Simulation summary

r2SCAN+rVV10 predicts that layered hexagonal (held flat) Al0.67Sc0.33N with Si on 4.17% of the cation sites and C on 4.17% of the anion sites (stress-free, one quasi-random Al30Sc16Si2C2N46 cell) (remark: the same calculation in HSE06 missed its lab check) has a theoretical band gap (counting any defect levels) of 1.31 eV.
rev-vdW-DF2 gives the reaction Cu(Cp)* → Cu(cyclo[CCHCHCHCH])* + H* on Al/Cu-terminated θ-CuAl2(101) (remark: this method missed its lab check) an intrinsic activation energy of the surface step, from the adsorbed reactant of 1.43 eV.
DD-r2SCAN + one-dimensional multiphonon theory with HSE06 coupling gives a vacancy of O in theta-Al2O3 (C2/m) (on the O site with 3 Al neighbours at a mean 1.79 Å, net spin 1 μB at charge +1 and 0 μB at charge 0, in a metastable form at charge +1) (remark: one charge is never the lowest (negative U); such values missed their lab check badly, and real capture can be far faster) a direct nonradiative multiphonon hole capture cross section at T = 300 K, initial charge state 0 of 9.3e-23 cm².
ωB97M-V/SMD//B3LYP-D4 predicts that the SiF3–OSn(OH)3 molecule in water (bond at the dash intact, prior to any attack) has a Wiberg bond index (WBI) for the Si-O bond to the departing group of 0.87, a net atomic charge of the silicon centre from intrinsic atomic orbitals of 2.13 e, a q_IAO(leaving O) of -1.03 e, an E_HOMO of -11.741 eV and a LUMO level (possibly a diffuse orbital) of -0.347 eV.